DFT results

formula & space group & system & functional & result \\
\hline
monoclinic Nb$_{10}$LiGa$_{7}$ & Cm, no. 8 & far configuration & r²SCAN+SOC & electronic density of states near the Fermi level (within about 0.4 eV) 0.498 states/eV per atom \\
tetragonal Ba$_{3}$Ir$_{4}$Ge$_{4}$ & I$\bar{4}$2m, no. 121 & - & DFT-LDA & electronic density of states near the Fermi level (within about 0.4 eV) 0.527 states/eV per atom \\
orthorhombic Ta$_{6}$NbWC$_{8}$ & Immm, no. 71 & neutral Nb on the Ta site (site 2 of 3), 32 atoms/cell & r2SCAN meta-GGA & electronic density of states near the Fermi level (within about 0.4 eV) 0.333 states/eV per atom \\
La2CoIr3 & R-3m & - & r2SCAN meta-GGA & electronic density of states near the Fermi level (within about 0.4 eV) 0.891 states/eV per atom; highest Γ-point phonon frequency of the simulation cell 198.4 cm^-1 \\
monoclinic Ti$_{2}$IrO$_{5}$ & C2/m, no. 12 & - & r2SCAN meta-GGA & electronic density of states near the Fermi level (within about 0.4 eV) 0.275 states/eV per atom; spin polarization near E$_{F}$ 93.14 %; largest local magnetic moment (spin contribution) 0.428 Bohr magnetons \\
trigonal MgScCu$_{2}$Ga$_{2}$ & P$\bar{3}$m1, no. 164 & neutral Ga on the Sc site, 36 atoms/cell & r2SCAN meta-GGA & electronic density of states near the Fermi level (within about 0.4 eV) 0.349 states/eV per atom \\
cubic TaMo$_{15}$ & Pm$\bar{3}$m, no. 221 & neutral Mo vacancy (site 1 of 4), 32 atoms/cell & vdW-DF3-opt1 & electronic density of states near the Fermi level (within about 0.4 eV) 0.659 states/eV per atom \\
tetragonal RhPt$_{2}$Zn$_{4}$ & I4/mmm, no. 139 & Zn-site Al, Al doping level: 12.5% & HSE06 hybrid DFT & electronic density of states near the Fermi level (within about 0.4 eV) 0.225 states/eV per atom \\